Relaxed structures from a DFT study of an In dangling bond (backed by two P and one O) near the interface of Al2O3 on In-terminated InP(001)

They can include metastable forms and reference structures, such as a clean host or a free molecule. Learned potentials proposed many of the starting structures, and made any amorphous part.

A reaction's end (Al58H3In56O98P48, charge +1), relaxed in HSE06:
263
Lattice="11.8136 0 0 0 11.8136 0 0.3338 0.4991 31.6408" pbc="T T T"
In 0.455 0.01 0.144
In 9.047 3.101 0.113
O 7.815 10.902 0.139
In 11.369 6.646 0.258
In 5.975 0.23 0.371
In 2.971 3.008 0.39
In 8.822 9.309 0.959
In 2.996 9.111 1.069
P 4.563 4.693 1.542
P 10.382 4.705 1.624
P 7.486 1.814 1.684
P 7.319 7.463 1.773
P 1.483 1.621 1.874
P 1.376 7.462 1.89
P 10.616 10.749 1.927
P 4.611 10.682 2.037
In 8.966 0.344 3.232
In 11.841 3.223 3.2
In 5.974 3.271 3.16
In 3.071 6.026 3.195
In 8.889 6.084 3.245
In 3.001 0.3 3.421
In 5.993 9.005 3.374
In 0.063 9.124 3.395
P 4.567 1.788 4.734
P 1.563 4.621 4.694
P 7.424 4.655 4.744
P 4.428 7.57 4.745
P 10.368 7.575 4.733
P 7.518 10.579 4.691
P 10.385 1.802 4.755
P 1.571 10.567 4.839
In 6.008 0.23 6.181
In 11.856 0.274 6.215
In 3.035 3.187 6.223
In 0.086 6.123 6.184
In 5.961 6.138 6.221
In 8.935 9.095 6.216
In 8.901 3.212 6.252
In 3.026 9.074 6.28
P 1.547 1.721 7.687
P 7.447 1.702 7.7
P 4.491 4.669 7.696
P 10.412 4.678 7.687
P 1.527 7.597 7.701
P 7.438 7.632 7.677
P 4.523 10.582 7.68
P 10.401 10.58 7.679
In 3.02 0.232 9.157
In 8.93 0.229 9.174
In 5.968 3.19 9.167
In 11.877 3.191 9.168
In 3.016 6.134 9.173
In 8.931 6.162 9.151
In 5.973 9.101 9.174
In 11.864 9.097 9.159
P 4.484 1.72 10.631
P 10.411 1.704 10.642
P 1.521 4.685 10.641
P 7.455 4.683 10.619
P 4.503 7.6 10.637
P 10.403 7.618 10.644
P 1.52 10.581 10.624
P 7.452 10.568 10.643
In 11.868 0.225 12.148
In 5.99 0.265 12.096
In 2.996 3.203 12.089
In 8.939 3.213 12.086
In 5.995 6.144 12.134
In 11.868 6.145 12.146
In 2.975 9.062 12.059
In 8.915 9.077 12.115
P 4.47 10.547 13.463
P 1.508 1.774 13.583
P 7.464 1.767 13.557
P 10.402 4.649 13.618
P 4.489 4.652 13.57
P 1.523 7.64 13.618
P 7.497 7.586 13.633
P 10.356 10.553 13.604
In 3.039 0.243 14.902
In 8.912 0.286 15.048
In 3.007 6.112 15.032
In 5.985 9.167 14.953
In 5.945 3.175 15.061
In 11.77 9.035 15.106
In 11.842 3.195 15.153
In 8.957 6.077 15.157
P 4.634 1.477 16.445
P 4.605 7.582 16.424
P 1.416 10.738 16.361
P 7.277 10.76 16.452
P 10.393 1.654 16.626
P 7.429 4.578 16.622
P 1.566 4.693 16.577
P 10.491 7.453 16.719
In 2.958 9.102 17.435
In 8.797 9.1 17.521
In 3.03 2.926 17.651
In 6.309 6.422 17.95
In 0.307 0.445 18.138
In 8.817 2.971 18.143
In 6.03 0.338 18.44
In 0.474 6.153 18.439
O 1.479 7.941 18.353
O 7.279 8.095 18.587
O 1.481 2.027 18.773
O 7.739 1.4 19.14
O 4.4 3.307 19.16
H 9.575 4.013 19.291
O 2.673 10.124 19.294
O 8.603 10.212 19.34
O 3.319 5.967 19.676
Al 1.296 8.99 19.735
O 4.305 0.668 19.755
O 5.617 10.242 19.8
O 0.643 4.583 19.9
Al 7.113 9.28 19.902
Al 4.545 4.811 20.001
O 6.019 5.813 19.954
O 11.409 9.338 19.999
O 11.493 11.781 20.053
Al 1.079 2.91 20.232
Al 10.069 10.633 20.303
Al 3.956 10.831 20.309
O 11.688 6.934 20.614
Al 4.337 2.222 20.735
Al 7.924 1.416 20.947
O 11.377 2.45 21.027
O 6.209 2.179 21.129
Al 3.023 6.788 21.143
O 2.23 8.318 21.093
O 2.549 2.921 21.223
O 9.488 0.436 21.317
Al 0.381 5.483 21.382
O 7.11 8.218 21.374
Al 6.15 6.699 21.521
Al 10.931 8.323 21.488
O 4.699 4.009 21.593
O 9.53 9.526 21.59
Al 11.34 0.758 21.744
O 8.491 3.049 21.702
O 3.135 10.648 21.974
Al 10.215 3.241 22.142
Al 6.655 3.67 22.119
O 2.046 5.632 22.139
O 4.486 6.878 22.131
O 7.269 11.971 22.146
O 4.229 1.173 22.342
O 10.867 4.879 22.4
O 1.188 0.899 22.542
Al 3.014 4.061 22.581
O 6.866 5.433 22.551
O 9.818 7.375 22.628
Al 2.117 9.252 22.611
Al 8.427 8.555 22.662
O 0.299 9.033 22.675
Al 5.908 1.083 22.793
Al 8.917 11.515 22.994
Al 2.806 12.134 22.978
O 10.813 11.456 23.178
O 10.914 2.343 23.498
O 6.446 2.683 23.575
Al 10.174 6.007 23.644
O 1.561 3.708 23.76
O 2.855 8.102 23.765
O 8.496 9.974 23.838
Al 0.948 2.035 23.937
O 4.077 4.728 23.893
Al 3.785 6.559 23.941
O 7.57 7.696 24.022
Al 11.717 10.204 23.96
O 8.789 1.092 24.168
O 1.728 10.314 24.226
Al 7.151 6.013 24.251
O 2.735 1.2 24.542
O 8.859 5.192 24.465
O 6.094 0.45 24.57
O 11.633 6.338 24.618
Al 7.289 1.737 24.775
Al 1.112 5.095 24.83
O 5.265 6.851 24.848
Al 10.225 1.673 25.128
Al 2.336 8.949 25.226
O 2.528 5.996 25.347
Al 8.128 8.955 25.27
O 12.015 1.445 25.425
Al 4.975 4.511 25.39
O 6.704 4.756 25.429
O 10.936 9.566 25.405
O 6.309 9.571 25.565
O 9.392 7.596 25.785
Al 8.45 4.145 25.924
Al 11.294 7.751 25.891
Al 3.642 1.354 26.046
O 10.162 3.348 26.046
Al 5.347 8.178 26.03
Al 6.056 11.25 26.016
O 7.782 2.498 26.225
O 4.501 2.95 26.195
O 1.033 4.295 26.443
O 1.18 8.312 26.37
O 3.663 8.75 26.352
O 9.705 0.492 26.523
O 4.546 11.801 26.727
O 8.523 9.752 26.867
Al 10.213 10.525 26.858
Al 0.7 0.964 26.99
Al 2.553 5.224 27.043
O 4.425 5.301 26.985
O 6.486 7.481 27.246
O 12.028 11.167 27.247
O 2.357 1.387 27.319
Al 11.415 3.611 27.267
O 11.032 6.525 27.251
Al 9.265 6.662 27.268
O 6.911 12.083 27.383
O 8.549 5.08 27.463
Al 8.387 1.309 27.602
Al 2.538 8.099 27.731
Al 4.732 3.588 27.926
O 11.558 2.005 28.082
O 1.851 6.46 28.11
Al 5.495 6.319 28.241
Al 7.583 8.918 28.223
O 10.745 9.429 28.382
O 2.992 3.987 28.459
O 4.098 7.531 28.518
Al 5.403 12.035 28.507
Al 12.027 6.145 28.627
O 5.99 9.725 28.617
O 4.724 1.998 28.67
O 6.055 4.594 28.658
O 8.759 7.524 28.662
O 8.463 2.697 28.757
Al 0.351 10.338 28.764
Al 7.805 4.268 28.92
O 11.738 4.41 28.866
O 1.913 9.457 28.874
Al 3.044 1.475 28.969
O 9.199 12.18 29.073
H 2.719 4.34 29.347
O 3.725 11.675 29.291
Al 10.689 1.195 29.44
Al 5.132 8.527 29.554
Al 9.913 8.475 29.651
O 8.396 9.611 29.723
O 6.079 7.069 29.904
O 11.384 7.12 29.873
O 11.761 11.646 29.925
Al 2.966 10.328 30.019
Al 8.026 11.276 30.032
O 6.433 12.076 29.994
O 1.795 1.904 30.107
Al 0.708 3.335 30.118
O 8.09 4.843 30.615
O 10.986 2.464 30.73
O 4.119 9.23 30.761
O 1.833 4.445 30.876
O 10.321 8.65 31.385
H 4.604 2.307 31.494
O 2.109 10.775 31.463
In 6.77 6.223 31.634

A reaction's end (Al58H3In56O98P48, charge +1), relaxed in HSE06:
263
Lattice="11.8136 0 0 0 11.8136 0 0.3338 0.4991 31.6408" pbc="T T T"
O 7.821 10.762 0.109
In 8.966 3.055 0.158
In 11.431 6.279 0.17
In 2.398 3.266 0.341
In 0.26 11.64 0.295
In 6.042 11.776 0.464
In 2.917 9.017 0.946
In 8.735 9.073 0.852
P 4.426 4.515 1.394
P 7.402 1.718 1.686
P 10.232 4.623 1.733
P 7.173 7.349 1.793
P 1.327 7.362 1.825
P 1.365 1.538 1.857
P 10.455 10.547 1.954
P 4.495 10.572 2.043
In 5.84 3.148 3.127
In 2.987 5.932 3.147
In 8.871 0.237 3.241
In 11.702 3.125 3.233
In 8.761 6.01 3.279
In 2.916 0.232 3.409
In 5.886 8.916 3.39
In 11.823 8.969 3.374
P 4.469 1.701 4.739
P 1.483 4.532 4.67
P 7.283 4.551 4.728
P 4.337 7.45 4.734
P 10.284 7.483 4.74
P 7.423 10.485 4.697
P 10.287 1.681 4.775
P 1.483 10.476 4.803
In 5.931 0.149 6.186
In 11.789 0.176 6.22
In 2.95 3.124 6.224
In 8.798 3.13 6.237
In 11.827 6.036 6.178
In 5.874 6.051 6.232
In 8.87 9.021 6.219
In 2.945 8.99 6.256
P 1.475 1.643 7.68
P 7.366 1.626 7.703
P 4.409 4.593 7.708
P 10.33 4.593 7.667
P 1.453 7.523 7.69
P 7.367 7.554 7.668
P 4.444 10.497 7.667
P 10.33 10.503 7.688
In 8.875 6.098 9.143
In 2.963 0.168 9.152
In 8.87 0.171 9.177
In 5.906 3.129 9.175
In 11.812 3.126 9.16
In 2.951 6.08 9.177
In 5.915 9.037 9.169
In 11.809 9.03 9.162
P 10.355 1.648 10.641
P 4.426 1.658 10.63
P 1.457 4.627 10.633
P 7.401 4.627 10.616
P 4.448 7.545 10.635
P 10.348 7.555 10.64
P 1.466 10.523 10.621
P 7.394 10.509 10.639
In 5.95 0.222 12.099
In 2.952 3.162 12.084
In 8.9 3.174 12.088
In 5.956 6.103 12.133
In 11.826 6.102 12.15
In 2.938 9.024 12.062
In 8.876 9.034 12.111
In 11.83 11.996 12.147
P 4.433 10.51 13.468
P 1.471 1.737 13.579
P 7.428 1.729 13.555
P 4.451 4.612 13.563
P 10.365 4.61 13.621
P 7.462 7.548 13.63
P 1.487 7.603 13.614
P 10.32 10.513 13.599
In 3.015 12.038 14.906
In 8.895 0.265 15.047
In 2.988 6.09 15.03
In 5.971 9.147 14.953
In 5.921 3.152 15.061
In 11.752 9.015 15.107
In 11.825 3.172 15.159
In 8.932 6.052 15.159
P 4.618 1.456 16.447
P 4.591 7.565 16.417
P 1.391 10.727 16.364
P 7.263 10.746 16.451
P 10.379 1.632 16.628
P 7.401 4.564 16.623
P 1.552 4.676 16.576
P 10.473 7.435 16.717
In 2.958 9.104 17.422
In 8.803 9.105 17.524
In 3.041 2.929 17.66
In 6.309 6.434 17.951
In 8.812 2.969 18.139
In 0.312 0.454 18.154
O 1.481 7.944 18.344
In 0.469 6.162 18.43
In 6.036 0.343 18.45
O 7.276 8.11 18.586
O 1.488 2.04 18.779
O 7.743 1.406 19.148
O 4.418 3.32 19.157
H 9.592 4.027 19.259
O 2.689 10.132 19.278
O 8.62 10.228 19.336
O 3.36 5.994 19.662
Al 1.308 8.996 19.725
O 4.314 0.689 19.759
O 5.633 10.268 19.795
O 0.669 4.611 19.896
Al 7.128 9.3 19.901
Al 4.573 4.825 19.996
O 6.051 5.825 19.954
O 11.426 9.369 19.987
O 11.506 11.812 20.072
Al 1.1 2.936 20.235
Al 10.084 10.667 20.308
Al 3.964 10.85 20.302
O 11.714 6.969 20.614
Al 4.356 2.238 20.748
Al 7.932 1.441 20.96
O 11.393 2.485 21.02
O 6.225 2.201 21.137
Al 3.06 6.812 21.131
O 2.252 8.336 21.081
O 2.572 2.95 21.224
O 9.498 0.469 21.326
Al 0.415 5.517 21.378
O 7.139 8.247 21.374
Al 6.178 6.727 21.515
Al 10.956 8.362 21.486
O 4.726 4.032 21.589
O 9.556 9.561 21.59
O 8.51 3.081 21.699
Al 11.356 0.805 21.764
O 3.156 10.672 21.958
Al 10.236 3.279 22.139
Al 6.675 3.699 22.121
O 2.079 5.661 22.123
O 4.517 6.92 22.121
O 7.282 12.003 22.174
O 4.247 1.188 22.358
O 10.899 4.913 22.392
O 6.901 5.468 22.546
O 1.214 0.932 22.554
Al 3.044 4.097 22.581
O 9.847 7.415 22.624
Al 2.145 9.278 22.59
Al 8.457 8.599 22.668
O 0.328 9.085 22.671
Al 5.921 1.11 22.827
Al 8.934 11.565 23.012
Al 2.822 12.14 23.005
O 10.83 11.505 23.191
O 10.943 2.361 23.481
O 6.472 2.715 23.58
Al 10.232 6.056 23.636
O 1.599 3.751 23.769
O 2.878 8.137 23.757
O 8.54 10.019 23.843
Al 0.989 2.077 23.945
O 4.125 4.779 23.869
Al 3.815 6.6 23.948
O 7.597 7.755 24.029
Al 11.764 10.267 23.953
O 8.802 1.139 24.189
Al 7.212 6.064 24.234
O 1.787 10.381 24.196
O 8.916 5.244 24.451
O 6.104 0.495 24.624
O 2.767 1.241 24.557
O 11.705 6.401 24.582
Al 7.298 1.785 24.804
Al 1.17 5.147 24.85
O 5.307 6.902 24.836
Al 10.259 1.704 25.121
Al 2.403 9.022 25.208
Al 8.176 9.017 25.282
O 12.046 1.494 25.432
Al 5.032 4.588 25.363
O 6.766 4.811 25.408
O 2.601 6.006 25.369
O 11.01 9.638 25.413
O 6.367 9.649 25.601
O 9.456 7.658 25.739
Al 11.367 7.826 25.846
Al 8.494 4.185 25.897
O 10.191 3.374 26.008
Al 5.417 8.23 26.017
Al 3.684 1.45 26.052
O 4.622 3.006 26.141
Al 6.072 11.315 26.101
O 7.807 2.554 26.247
O 3.739 8.833 26.319
O 1.037 4.356 26.449
O 1.255 8.382 26.355
O 9.741 0.543 26.54
O 4.571 11.911 26.809
O 8.61 9.788 26.889
Al 10.282 10.581 26.886
Al 0.762 1.051 27.004
O 4.525 5.396 26.973
Al 2.632 5.179 27.103
Al 11.421 3.664 27.242
O 11.11 6.615 27.184
Al 9.346 6.702 27.208
O 6.586 7.531 27.218
O 2.397 1.527 27.32
O 12.068 11.258 27.262
O 8.655 5.113 27.43
O 6.929 12.168 27.452
Al 8.425 1.354 27.605
Al 2.615 8.177 27.706
Al 4.835 3.729 27.866
O 11.611 2.086 28.11
O 1.955 6.51 28.093
Al 5.578 6.4 28.219
Al 7.699 8.907 28.236
O 3.103 3.899 28.322
O 10.838 9.503 28.437
Al 12.111 6.226 28.538
O 4.185 7.638 28.48
Al 5.375 0.482 28.566
O 6.183 4.702 28.618
O 8.87 7.521 28.638
O 4.897 2.21 28.727
O 6.165 9.742 28.663
O 8.609 2.744 28.751
O 11.672 4.526 28.81
O 2.035 9.619 28.827
Al 0.437 10.436 28.775
Al 3.08 2.056 28.917
Al 7.906 4.312 28.888
O 9.204 12.188 29.088
Al 10.659 1.283 29.421
O 3.665 12.073 29.378
Al 5.195 8.62 29.546
Al 10.041 8.434 29.659
O 11.539 7.208 29.803
O 8.523 9.582 29.754
O 6.099 7.129 29.914
O 11.836 11.799 29.923
Al 3.029 10.598 29.97
Al 8.005 11.23 29.972
O 6.426 12.096 30.044
Al 0.505 3.561 30.162
O 1.977 2.517 30.267
H 3.155 6.662 30.389
O 8.103 4.833 30.62
O 10.904 2.531 30.722
O 4.19 9.456 30.682
H 3.165 6.636 31.136
O 1.062 4.814 31.28
O 10.282 8.361 31.435
O 2.079 10.807 31.436
In 6.718 6.156 31.589
